DFT results

* ZnMg$_{5}$ [P4/mmm, no. 123]: DFT-r2SCAN 3d orbital population per Zn atom (occupied states) 10, occupied Zn 3d band center relative to the Fermi level -7.69 eV
* Bi$_{2}$Sc$_{4}$SbSe [P2/m, no. 10]: r²SCAN+rVV10 3d orbital population per Sc atom (occupied states) 1.8, occupied Sc 3d band center relative to the Fermi level -2.66 eV, 6s orbital population per Bi atom (occupied states) 1.7, occupied Bi 6s band center relative to the Fermi level -11.41 eV, 6p orbital population per Bi atom (occupied states) 4.0, occupied Bi 6p band center relative to the Fermi level -2.82 eV
* hexagonal BaZrSe3 [P63/mmc]: r²SCAN+rVV10 5p orbital population per Ba atom (occupied states) 6.0, occupied Ba 5p band center relative to the Fermi level -13.57 eV, 4d orbital population per Zr atom (occupied states) 2.8, 4p orbital population per Se atom (occupied states) 4.8, occupied Se 4p band center relative to the Fermi level -2.44 eV
* Pt$_{3}$PdAg$_{2}$S$_{8}$ [P2/m, no. 10]: DFT-r2SCAN 4d orbital population per Ag atom (occupied states) 9.8, band center ε_4d − E$_{VBM}$ of occupied Ag states -3.56 eV, 4d orbital population per Pd atom (occupied states) 8.6, band center ε_4d − E$_{VBM}$ of occupied Pd states -4.08 eV, 5d orbital population per Pt atom (occupied states) 8.3, band center ε_5d − E$_{VBM}$ of occupied Pt states -3.83 eV
* Sn$_{4}$In$_{3}$Te$_{8}$ [C2/m, no. 12]: r²SCAN+rVV10 5s orbital population per In atom (occupied states) 1.4, occupied In 5s band center relative to the Fermi level -5.12 eV, 5p orbital population per In atom (occupied states) 1.6, 5s orbital population per Sn atom (occupied states) 1.8, occupied Sn 5s band center relative to the Fermi level -6.30 eV, 5p orbital population per Sn atom (occupied states) 2.0
* C$_{5}$H$_{9}$NO$_{3}$ [P2$_{1}$/c, no. 14]: r²SCAN+rVV10 2p orbital population per C atom (occupied states) 2.6, band center ε_2p − E$_{VBM}$ of occupied C states -4.82 eV, 1s orbital population per H atom (occupied states) 0.7, band center ε_1s − E$_{VBM}$ of occupied H states -5.18 eV, 2p orbital population per O atom (occupied states) 4.6, band center ε_2p − E$_{VBM}$ of occupied O states -3.52 eV
* Hf$_{3}$Sc$_{2}$N$_{4}$ [P$\bar{3}$m1, no. 164]: DFT-r2SCAN 3d orbital population per Sc atom (occupied states) 1.6, occupied Sc 3d band center relative to the Fermi level -3.84 eV, 5d orbital population per Hf atom (occupied states) 2.5, occupied Hf 5d band center relative to the Fermi level -3.04 eV, 2p orbital population per N atom (occupied states) 4.2, occupied N 2p band center relative to the Fermi level -4.84 eV
* Au$_{4}$Ba$_{3}$P$_{2}$ [C2/m, no. 12]: r²SCAN+rVV10 5p orbital population per Ba atom (occupied states) 6.0, occupied Ba 5p band center relative to the Fermi level -13.62 eV, 5d orbital population per Au atom (occupied states) 9.7, occupied Au 5d band center relative to the Fermi level -4.65 eV, 3p orbital population per P atom (occupied states) 4.4, occupied P 3p band center relative to the Fermi level -2.82 eV
* PtNiCuS$_{4}$ [Imma, no. 74]: DFT-r2SCAN 3d orbital population per Cu atom (occupied states) 9.6, occupied Cu 3d band center relative to the Fermi level -2.51 eV, 3d orbital population per Ni atom (occupied states) 8.5, occupied Ni 3d band center relative to the Fermi level -2.81 eV, 5d orbital population per Pt atom (occupied states) 8.2, occupied Pt 5d band center relative to the Fermi level -4.65 eV
* SmIrIn [P-62m]: DFT-r2SCAN 5d orbital population per Sm atom (occupied states) 2.1, occupied Sm 5d band center relative to the Fermi level -2.56 eV, 5d orbital population per Ir atom (occupied states) 8.2, occupied Ir 5d band center relative to the Fermi level -2.27 eV, 5s orbital population per In atom (occupied states) 1.1, occupied In 5s band center relative to the Fermi level -6.00 eV
* Sn$_{2}$AgCaTe$_{4}$ [P2/m, no. 10]: r²SCAN+rVV10 4d orbital population per Ag atom (occupied states) 9.9, occupied Ag 4d band center relative to the Fermi level -4.09 eV, 5s orbital population per Sn atom (occupied states) 1.8, occupied Sn 5s band center relative to the Fermi level -6.16 eV, 5p orbital population per Sn atom (occupied states) 2.0, 5s orbital population per Te atom (occupied states) 1.8
* Li2TlAsBr6 [No. 148]: r²SCAN+rVV10 6s orbital population per Tl atom (occupied states) 2.0, band center ε_6s − E$_{VBM}$ of occupied Tl states -3.93 eV, 6p orbital population per Tl atom (occupied states) 0.8, 4s orbital population per As atom (occupied states) 2.0, band center ε_4s − E$_{VBM}$ of occupied As states -9.76 eV, 4p orbital population per As atom (occupied states) 2.4
* Cu$_{2}$Pt$_{2}$Ni$_{3}$ [C2/m, no. 12]: DFT-r2SCAN 3d orbital population per Ni atom (occupied states) 8.8, occupied Ni 3d band center relative to the Fermi level -1.88 eV, 5d orbital population per Pt atom (occupied states) 9.1, occupied Pt 5d band center relative to the Fermi level -3.72 eV, 3d orbital population per Cu atom (occupied states) 9.7, occupied Cu 3d band center relative to the Fermi level -2.78 eV
* Th$_{2}$CeBa$_{3}$As$_{6}$ [C2/m, no. 12]: r²SCAN+rVV10 5f orbital population per Th atom (occupied states) 0.5, band center ε_5f − E$_{VBM}$ of occupied Th states -0.74 eV, 4s orbital population per As atom (occupied states) 1.6, band center ε_4s − E$_{VBM}$ of occupied As states -9.18 eV, 4p orbital population per As atom (occupied states) 4.2, band center ε_4p − E$_{VBM}$ of occupied As states -1.21 eV
* C$_{6}$H$_{8}$N$_{2}$OS [P2$_{1}$/c, no. 14]: r²SCAN+rVV10 2p orbital population per N atom (occupied states) 3.4, band center ε_2p − E$_{VBM}$ of occupied N states -5.68 eV, 3p orbital population per S atom (occupied states) 4.4, band center ε_3p − E$_{VBM}$ of occupied S states -1.26 eV
* YPt2ZnGa2 [P-3m1]: DFT-r2SCAN 4d orbital population per Y atom (occupied states) 2.0, occupied Y 4d band center relative to the Fermi level -2.93 eV, 5d orbital population per Pt atom (occupied states) 9.0, occupied Pt 5d band center relative to the Fermi level -3.78 eV, 3d orbital population per Zn atom (occupied states) 10, occupied Zn 3d band center relative to the Fermi level -7.82 eV